Task: estimate the DFT (r2SCAN) result for IrMg2P [No. 38].
Answer: plasma frequency 4.68 eV, root-mean-square Fermi velocity 6.12 ×10⁵ m/s, product of electrical resistivity ρ and carrier mean free path λ 15.5 ×10⁻¹⁶ Ω m², lowest free-carrier plasma energy 3.94 eV, highest plasma frequency ω_p in any direction 5.70 eV and resistivity × MFP along the best axis 11.7 ×10⁻¹⁶ Ω m²